{"compound": "ordered Ge0.375Si0.625", "space_group": "No. 38", "method": "DFT (PBEsol)", "computed band gap [eV]": 0.37}
{"compound": "CdCuO2", "space_group": "P4/mmm", "method": "LAK", "density of states within about 0.2 eV of the Fermi level [states/eV per atom]": 0.527, "mean Fermi velocity [10⁵ m/s]": 3.659}
{"compound": "ordered Ga0.75Al0.25N", "space_group": "No. 8", "system": "[001] axis strained uniaxially by -1.5%", "method": "GFN1-xTB (tight binding)", "volume [Å³ per atom]": 12.7}
{"compound": "CsCrCl3", "space_group": "P63/mmc", "system": "on the lattice of CsCuCl3", "method": "DFT (PBEsol)", "magnetic moment [μB per atom]": 0.80}
{"compound": "Cu-Ga-Al compound CuGaAl", "space_group": "No. 69", "method": "r2SCAN+rVV10", "density of states within about 0.2 eV of the Fermi level [states/eV per atom]": 0.318}
{"compound": "Ba2CuO6Te", "space_group": "No. 139", "system": "+1% equibiaxial strain in (110)", "method": "DFT (PBEsol)", "strain normal to the (110) plane [%]": -1.078}
{"compound": "InGaS2", "space_group": "P63mc", "method": "PBE+D3(BJ)", "density [g/cm³]": 4.332, "mean distance to the nearest neighbour [Å]": 2.445, "lattice constant a [Å]": 3.727, "lattice constant c [Å]": 15.85, "mean distance from the S site to its 3 nearest neighbours [Å]": 2.445}
{"compound": "NaPSeTe", "space_group": "No. 160", "method": "DFT (PBEsol)", "shear modulus (Hill average) [GPa]": 24.36, "Young's modulus (Hill average) [GPa]": 61.30, "elastic constant C11 [GPa]": 90.75, "elastic constant C12 [GPa]": 24.89, "elastic constant C13 [GPa]": 23.08}